- trigonal Ga2NSb (P3m1): r2SCAN+rVV10 (remark: doubtful: it includes the strain energy of another functional's geometry) formation energy 0.13 eV/atom
- rhombohedral Ga5Al3P4As4 (R3m): DFT (PBEsol) formation energy -0.41 eV/atom
- tetragonal Ga2AlP2Sb (I-4m2): SCAN (remark: doubtful: it includes the strain energy of another functional's geometry) formation energy -0.39 eV/atom
- hexagonal Zr6BSnSi (P-62m): PET-OMat-S (machine-learned potential) formation energy -0.53 eV/atom
- cubic Al3S4 (Fd-3m): vdW-DF-C09 formation energy -1.18 eV/atom
- rhombohedral Hf2Ti2N3 (R3m): DFT (PBEsol) formation energy -1.62 eV/atom
- tetragonal HfAuGe (I4/mmm): DFT (PBE) (remark: doubtful: it includes the strain energy of another functional's geometry) formation energy -0.41 eV/atom
- orthorhombic Ta3Hf5Si8 (Pmm2): DFT (r2SCAN) (remark: doubtful: it includes the strain energy of another functional's geometry) formation energy -0.35 eV/atom